At the PET-MAD-S 1.6 (machine-learned potential) level, CsHF (No. 12) shows a min. optical phonon freq. at Γ (imag. as negative) of 38.92 cm⁻¹.

According to PET-OMat-S (machine-learned potential), AgNi2Sn (No. 123) has a min. optical phonon freq. at Γ (imag. as negative) of 80.87 cm⁻¹.

At the PBEsol level, VMnIrNi (No. 47) ([100] axis strained uniaxially by +1%) (remark: doubtful) shows a min. optical phonon freq. at Γ (imag. as negative) of 153.5 cm⁻¹.

According to PET-OMAD-S (machine-learned potential), ordered SnS0.25Te0.75 (No. 166) ([11-20] axis strained uniaxially by -1%) has a min. optical phonon freq. at Γ (imag. as negative) of 23.82 cm⁻¹.